- Nb3Ru7Ir2 (space group P-4m2), neutral Nb monovacancy (V(Nb)) (next to 4 Ir and 8 Ru), 48-atom cell: r2SCAN (remark: doubtful: the average over energy may be far from the value at the Fermi level itself, and can even change the other way) DOS within ~0.4 eV of EF 1.008 states/eV per atom
- BaCaAu10 (space group Pmmm), neutral Ca-on-Au antisite (site 4 of 5), 24-atom cell: r²SCAN+SOC DOS within ~0.4 eV of EF 0.387 states/eV per atom
- TiCuAl2 (space group Cm), Hf at the Ti position (Hf(Ti)), 1 in 9: HSE06 DOS within ~0.4 eV of EF 0.489 states/eV per atom
- LuIr3B2 (space group P6/mmm): HSE12 DOS within ~0.4 eV of EF 0.191 states/eV per atom
- La3Al2 (space group P4/mbm), Ga at the Al position (Ga(Al)), 25% Ga: r²SCAN+D3(BJ)+SOC DOS within ~0.4 eV of EF 1.069 states/eV per atom
- ordered NbW0.5Mo0.5Se4 (space group P1): r2SCAN DOS within ~0.4 eV of EF 0.481 states/eV per atom
- Ca3Co4Si4 (space group I-42m): SCAN+rVV10 DOS within ~0.4 eV of EF 0.525 states/eV per atom
- MoP (space group P3m1), Re at the Mo position (Re(Mo)), 1 in 18: HISS DOS within ~0.4 eV of EF 0.280 states/eV per atom
- ordered BaIn0.5Ga3.5 (space group P-4m2): r²SCAN+SOC DOS within ~0.4 eV of EF 0.262 states/eV per atom
- Al3BN2P2 (space group P3m1): HSE06 DOS within ~0.4 eV of EF 0.022 states/eV per atom
- Sr3Cu2Sn7 (space group P2/m), neutral Sr monovacancy (V(Sr)) (next to 4 Cu and 10 Sn), 24-atom cell: HSE06 DOS within ~0.4 eV of EF 0.370 states/eV per atom
- Sc3Zr3MnAs2 (space group P31m), neutral Mn on the Sc site (Mn(Sc)), 27-atom cell: r2SCAN DOS within ~0.4 eV of EF 0.836 states/eV per atom, spin polarization near EF 10.08 %, total magnetic moment per cell 7.129 μ_B, maximum local spin moment 3.870 μ_B